Computed values

Task: estimate the DFT (r2SCAN) result for orthorhombic Ba4La2Cu6O13 (Fmmm).
Answer: enthalpy of formation -2.06 eV/atom

Q: What does DFT (r2SCAN) give for triclinic BaSrEuBiO6 (P-1)?
A: The enthalpy of formation is -2.46 eV/atom.

Q: What does DFT (r2SCAN) give for orthorhombic Sr2RuPtIn4 (Amm2)?
A: The enthalpy of formation is -0.54 eV/atom.

Task: estimate the r2SCAN+rVV10 result for orthorhombic Ac3SbS6 (Cmc2_1).
Answer: enthalpy of formation -1.96 eV/atom

Task: estimate the DFT (r2SCAN) result for cubic TaVMoFe (F-43m).
Answer: enthalpy of formation -0.04 eV/atom

Task: estimate the DFT (r2SCAN) result for monoclinic Li3YPu2S6 (C2/m).
Answer: enthalpy of formation -1.98 eV/atom

Q: What does DFT (r2SCAN) give for tetragonal LaY2InC (P4/mmm)?
A: The enthalpy of formation is -0.57 eV/atom.

Q: What does DFT (r2SCAN) give for cubic LiNbOsAl (F-43m)?
A: The enthalpy of formation is -0.41 eV/atom.

Task: estimate the r2SCAN+rVV10 result for monoclinic NaBa2AcTe4 (P2/m).
Answer: enthalpy of formation -1.85 eV/atom

Task: estimate the DFT (r2SCAN) result for orthorhombic Ag2Ga3 (Fdd2).
Answer: enthalpy of formation 0.10 eV/atom

Experiment gives MnSe (Fm-3m) a formation enthalpy of -154.9 kJ/mol.
Task: estimate the DFT (r2SCAN) result for NiAs-type MnSe (P6_3/mmc).
Answer: enthalpy of formation -0.93 eV/atom

Task: estimate the DFT (r2SCAN) result for monoclinic Ca4IrBi (C2/c).
Answer: enthalpy of formation -0.62 eV/atom

Experimentally, MoBr4 (phase not stated) has a formation enthalpy of -76.8 kcal/mol (298 K).
Q: What does r2SCAN+U+rVV10 give for orthorhombic MoBr4 (Cmc2_1)?
A: The enthalpy of formation is -0.61 eV/atom.

Task: estimate the DFT (r2SCAN) result for monoclinic Ba2Ga2Sn3 (C2/m).
Answer: enthalpy of formation -0.56 eV/atom

Task: estimate the DFT (r2SCAN) result for monoclinic Ir2Ga9 (P2_1/c).
Answer: enthalpy of formation -0.31 eV/atom

Task: estimate the DFT (r2SCAN) result for triclinic Ag2TaV2S6 (P-1).
Answer: enthalpy of formation -0.91 eV/atom